Computed values

| Crystal | Space group | Method | Shortest As nearest-neighbour distance [Å] | Maximum first-shell bond length around arsenic [Å] |
|---|---|---|---|---|
| InGa2Al2As5 | Cm, No. 8 | GGA-PBE | 2.471 | 2.660 |
| Ta5SbAs3 | Cm, No. 8 | GGA-PBEsol | 2.602 | 2.910 |